Simulation summary

Formula	System	Method	Bader charge of Y (average) [e]	Bader charge of Hf (average) [e]	Bader charge of O (average) [e]
polar Pca2₁ phase of HfO2 with 6.25 cat.% Y and compensating vacancies on 1.56% of O sites	epitaxially strained to the (001) plane of the polar phase at +1% biaxial strain, in its own lowest-energy orientation, single Hf30Y2O63 SQS	r2SCAN+rVV10	2.24	2.73	-1.37